With DFT-PBE, we obtain for Cu_Ni in NiSi2 (nickel disilicide) [Fm-3m] (25% Cu doping) a density of electronic states g(E) within roughly 0.4 eV on either side of the Fermi level of 0.326 states/eV per atom.

With PBE+D3(BJ), we obtain for H_i× in MoTiS3Se [P3m1] (24-atom host supercell) (remark: doubtful: the average over energy may be far from the value at the Fermi level itself, and can even change the other way) a density of electronic states g(E) within roughly 0.4 eV on either side of the Fermi level of 0.238 states/eV per atom.

With DFT-PBEsol, we obtain for VNbTaCN2 [Pm] a density of electronic states g(E) within roughly 0.4 eV on either side of the Fermi level of 0.293 states/eV per atom and an excess enthalpy over a mechanical mixture of P-6 TaNbVN3 and P-6 TaNbVC3 of -23.95 meV/atom.

With DFT-r2SCAN, we obtain for Bi2PbSnFe12 [P-6m2] a density of electronic states g(E) within roughly 0.4 eV on either side of the Fermi level of 0.476 states/eV per atom, a spin polarisation of the electronic states near the Fermi level of -29.92 % and a maximum spin magnetic moment on a single atom of 2.698 μ_B.

With DFT (LDA), we obtain for CdSnP2 [R3m] a density of electronic states g(E) within roughly 0.4 eV on either side of the Fermi level of 0.168 states/eV per atom.

Calculations on a neutral N interstitial in dhcp Al [P63/mmc] (48-atom cell) with DFT-PBE yield a density of electronic states g(E) within roughly 0.4 eV on either side of the Fermi level of 0.387 states/eV per atom.

Calculations on V_Ti× in ReTiSi [P-62m] (27-atom host supercell) with r2SCAN+D3(BJ)-ATM yield a density of electronic states g(E) within roughly 0.4 eV on either side of the Fermi level of 0.464 states/eV per atom.

Calculations on V_Ag× (site 4 of 4) in AlAg [Pm] (32-atom host supercell) with DFT-PBEsol yield a density of electronic states g(E) within roughly 0.4 eV on either side of the Fermi level of 0.322 states/eV per atom.

With DFT-PBE, we obtain for In_Bi in Bi3Sr4 [I-43d] (8.33% In doping) (remark: doubtful: the cells may differ in a second way, such as a distortion that only some of them made, so their differences needn't come from the stated change) a density of electronic states g(E) within roughly 0.4 eV on either side of the Fermi level of 0.334 states/eV per atom.

With DFT-r2SCAN, we obtain for ReTa [Cmmm] a density of electronic states g(E) within roughly 0.4 eV on either side of the Fermi level of 0.478 states/eV per atom.

With DFT-PBEsol, we obtain for a sheet of TiGeS2Se2 a density of electronic states g(E) within roughly 0.4 eV on either side of the Fermi level of 0.239 states/eV per atom.

With RPBE, we obtain for H_i× in CoTe2 (cobalt ditelluride) [Pnnm] (24-atom host supercell) a density of electronic states g(E) within roughly 0.4 eV on either side of the Fermi level of 0.734 states/eV per atom.

With LAK, we obtain for As_Ge in ordered PtGe0.5Si0.5 [P2_1/m] (25% As doping) a density of electronic states g(E) within roughly 0.4 eV on either side of the Fermi level of 0.297 states/eV per atom.

With r2SCAN+D3(BJ)-ATM, we obtain for Ag_Ge× (next to 3 Ag and 6 Sc) in AgScGe [P31m] (27-atom host supercell) a density of electronic states g(E) within roughly 0.4 eV on either side of the Fermi level of 0.373 states/eV per atom.

With DFT-PBE, we obtain for Ge substituting for Ru in Ta3Nb3Ru2C4 [P-3m1] (16.7% Ge) a density of electronic states g(E) within roughly 0.4 eV on either side of the Fermi level of 0.517 states/eV per atom.

Calculations on Ti2OSSe [P-6m2] with DFT (LDA) yield a density of electronic states g(E) within roughly 0.4 eV on either side of the Fermi level of 0.650 states/eV per atom.

Calculations on C substituting for N in ZrN [P63/mmc] (25% C) with DFT-PBEsol yield a density of electronic states g(E) within roughly 0.4 eV on either side of the Fermi level of 0.275 states/eV per atom.

Calculations on H_i× in TiSb2 (titanium diantimonide) [I4/mcm] (24-atom host supercell) with DFT-PBEsol yield a density of electronic states g(E) within roughly 0.4 eV on either side of the Fermi level of 0.429 states/eV per atom.

Calculations on C_N in MoN (molybdenum mononitride) [P6_3/mmc] (1-in-16 replacement) with WC yield a density of electronic states g(E) within roughly 0.4 eV on either side of the Fermi level of 0.406 states/eV per atom.

With LAK, we obtain for Cs4Au7Sn2 [R-3m] a density of electronic states g(E) within roughly 0.4 eV on either side of the Fermi level of 0.242 states/eV per atom.

With DFT-r2SCAN, we obtain for a neutral O interstitial in TaNbCN [R3m] (28-atom cell) a density of electronic states g(E) within roughly 0.4 eV on either side of the Fermi level of 0.283 states/eV per atom.

Calculations on a neutral Ru vacancy in LiRuIn2 [Fm-3m] (32-atom cell) with r2SCAN+D3(BJ) yield a density of electronic states g(E) within roughly 0.4 eV on either side of the Fermi level of 0.407 states/eV per atom.

Calculations on V_Fe× in NiCoFe [P3m1] (27-atom host supercell) with DFT-PBE yield a density of electronic states g(E) within roughly 0.4 eV on either side of the Fermi level of 1.192 states/eV per atom, a spin polarisation of the electronic states near the Fermi level of -60.75 %, a cell spin magnetic moment of 41.55 μ_B and a maximum spin magnetic moment on a single atom of 2.613 μ_B.

With DFT-PBEsol, we obtain for Ag_Ni in D03 NiFe3 (1-in-8 replacement) a density of electronic states g(E) within roughly 0.4 eV on either side of the Fermi level of 1.015 states/eV per atom, a spin polarisation of the electronic states near the Fermi level of -52.55 %, a cell spin magnetic moment of 68.07 μ_B and a maximum spin magnetic moment on a single atom of 2.708 μ_B.

With DFT (LDA), we obtain for Al9NbTa2 [C2/m] a density of electronic states g(E) within roughly 0.4 eV on either side of the Fermi level of 0.166 states/eV per atom.

With PBE+D3, we obtain for Sb substituting for Si in CrB-type CaSi [Cmcm] (6.25% Sb) (remark: doubtful: the average over energy may be far from the value at the Fermi level itself, and can even change the other way) a density of electronic states g(E) within roughly 0.4 eV on either side of the Fermi level of 0.428 states/eV per atom.

With optB86b-vdW, we obtain for Pb substituting for In (next to 6 Te) in In2GaTe2Se [P3m1] (12.5% Pb) a density of electronic states g(E) within roughly 0.4 eV on either side of the Fermi level of 0.408 states/eV per atom.

Calculations on Ni2Ru3Si10 [Immm] with r2SCAN+rVV10 yield a density of electronic states g(E) within roughly 0.4 eV on either side of the Fermi level of 0.385 states/eV per atom.

With DFT-r2SCAN, we obtain for PbCdLa3Ca3 [R-3m] a density of electronic states g(E) within roughly 0.4 eV on either side of the Fermi level of 0.928 states/eV per atom, an isotropic shear modulus μ (Hill approximation) of 18.90 GPa, a Hill Young's modulus EH of 47.10 GPa, an elastic stiffness constant C11 of 56.27 GPa, an elastic stiffness constant C12 of 17.63 GPa and an elastic stiffness constant C13 of 17.15 GPa.

With DFT-r2SCAN, we obtain for Si6C5Ge [Pmm2] a density of electronic states g(E) within roughly 0.4 eV on either side of the Fermi level of 0.077 states/eV per atom.

Calculations on V_Ni× in NiPt2Co [P2/m] (32-atom host supercell) with DFT-r2SCAN yield a density of electronic states g(E) within roughly 0.4 eV on either side of the Fermi level of 0.862 states/eV per atom, a spin polarisation of the electronic states near the Fermi level of -59.03 %, a cell spin magnetic moment of 29 μ_B and a maximum spin magnetic moment on a single atom of 2.212 μ_B.

With WC, we obtain for Pb_Hf in Ti2ZrHfN4 [I4/mmm] (1-in-4 replacement) a density of electronic states g(E) within roughly 0.4 eV on either side of the Fermi level of 0.391 states/eV per atom.